atomic N adsorbed on Ir(111) precovered with 1.9 (EtCp) per nm², 1.61 nm² cell | rev-vdW-DF2 | shortest interfacial N–Ir bond, adsorbate N to surface Ir 1.96 angstrom